Simulation summary

compound  case  functional  remark  result
free pair of neutral potassium and rubidium atoms  lowest state found, E_int/Vnn, with Vnn the nuclear repulsion energy  scalar-relativistic r2SCAN  not checked against measurements  screening function at an interatomic distance of 3.25 Å -7.82e-06; screening function at an interatomic distance of 3.5 Å -6.6e-05
free pair of neutral fluorine and lutetium atoms  lowest state found, E_int/Vnn, with Vnn the nuclear repulsion energy  scalar-relativistic r2SCAN  not checked against measurements  screening function at an interatomic distance of 0.2 Å 0.218; screening function at an interatomic distance of 0.25 Å 0.167; screening function at an interatomic distance of 0.3 Å 0.130; screening function at an interatomic distance of 0.35 Å 0.101; screening function at an interatomic distance of 0.4 Å 0.0787; screening function at an interatomic distance of 0.45 Å 0.0626
free pair of neutral selenium and bismuth atoms  lowest state found, E_int/Vnn, with Vnn the nuclear repulsion energy  scalar-relativistic r2SCAN  not checked against measurements; lacks spin-orbit coupling, which matters here  screening function at an interatomic distance of 1.1 Å 0.00433; screening function at an interatomic distance of 1.2 Å 0.00308; screening function at an interatomic distance of 1.3 Å 0.00220; screening function at an interatomic distance of 1.4 Å 0.00156; screening function at an interatomic distance of 1.5 Å 0.00108; screening function at an interatomic distance of 1.6 Å 0.000721
free pair of neutral titanium and iridium atoms  lowest state found, E_int/Vnn, with Vnn the nuclear repulsion energy  scalar-relativistic r2SCAN  not checked against measurements; r2SCAN's free Ti atom has a configuration that isn't the lowest in CCSD(T); lacks spin-orbit coupling, which matters here  screening function at an interatomic distance of 1.6 Å -6.61e-05; screening function at an interatomic distance of 1.8 Å -0.000345
free pair of neutral hydrogen and lead atoms  lowest state found, E_int/Vnn, with Vnn the nuclear repulsion energy  scalar-relativistic r2SCAN  not checked against measurements; lacks spin-orbit coupling, which matters here  screening function at an interatomic distance of 1 Å 0.00944; screening function at an interatomic distance of 1.1 Å 0.00572; screening function at an interatomic distance of 1.2 Å 0.00289; screening function at an interatomic distance of 1.3 Å 0.000761; screening function at an interatomic distance of 1.4 Å -0.000832; screening function at an interatomic distance of 1.5 Å -0.00200
an isolated pair of neutral N and Kr atoms  lowest electronic state found, the interaction energy over the bare nuclei's repulsion  scalar-relativistic r2SCAN  not checked against measurements  screening function at an interatomic distance of 0.9 Å 0.0185; screening function at an interatomic distance of 1 Å 0.0125; screening function at an interatomic distance of 1.1 Å 0.00838; screening function at an interatomic distance of 1.2 Å 0.00568; screening function at an interatomic distance of 1.3 Å 0.00393; screening function at an interatomic distance of 1.4 Å 0.00282
free pair of neutral ruthenium and bismuth atoms  lowest state found, E_int/Vnn, with Vnn the nuclear repulsion energy  scalar-relativistic r2SCAN  not checked against measurements  screening function at an interatomic distance of 0.9 Å 0.00838; screening function at an interatomic distance of 1 Å 0.00593; screening function at an interatomic distance of 1.1 Å 0.00425
an isolated pair of neutral Co and Zr atoms  lowest electronic state found, the interaction energy over the bare nuclei's repulsion  scalar-relativistic r2SCAN  not checked against measurements  screening function at an interatomic distance of 0.25 Å 0.176; screening function at an interatomic distance of 0.3 Å 0.138; screening function at an interatomic distance of 0.35 Å 0.107; screening function at an interatomic distance of 0.4 Å 0.0851; screening function at an interatomic distance of 0.45 Å 0.0685; screening function at an interatomic distance of 0.5 Å 0.0555
an isolated pair of neutral K and Se atoms  lowest electronic state found, the interaction energy over the bare nuclei's repulsion  scalar-relativistic r2SCAN  not checked against measurements  screening function at an interatomic distance of 1.8 Å 0.000844; screening function at an interatomic distance of 2 Å 0.000188; screening function at an interatomic distance of 2.2 Å -0.000229; screening function at an interatomic distance of 2.4 Å -0.000485
free pair of neutral lithium and rhodium atoms  lowest state found, E_int/Vnn, with Vnn the nuclear repulsion energy  scalar-relativistic r2SCAN  not checked against measurements  screening function at an interatomic distance of 0.35 Å 0.145; screening function at an interatomic distance of 0.4 Å 0.116; screening function at an interatomic distance of 0.45 Å 0.0937; screening function at an interatomic distance of 0.5 Å 0.0760; screening function at an interatomic distance of 0.6 Å 0.0513; screening function at an interatomic distance of 0.7 Å 0.0354
free pair of neutral scandium and molybdenum atoms  lowest state found, E_int/Vnn, with Vnn the nuclear repulsion energy  scalar-relativistic r2SCAN  not checked against measurements  screening function at an interatomic distance of 0.25 Å 0.182; screening function at an interatomic distance of 0.3 Å 0.145; screening function at an interatomic distance of 0.35 Å 0.115; screening function at an interatomic distance of 0.4 Å 0.0911; screening function at an interatomic distance of 0.45 Å 0.0735; screening function at an interatomic distance of 0.5 Å 0.0602
free pair of neutral bromine and cesium atoms  lowest state found, E_int/Vnn, with Vnn the nuclear repulsion energy  scalar-relativistic r2SCAN  not checked against measurements  screening function at an interatomic distance of 0.7 Å 0.0241; screening function at an interatomic distance of 0.8 Å 0.0168; screening function at an interatomic distance of 0.9 Å 0.0120; screening function at an interatomic distance of 1 Å 0.00884; screening function at an interatomic distance of 1.1 Å 0.00667; screening function at an interatomic distance of 1.2 Å 0.00507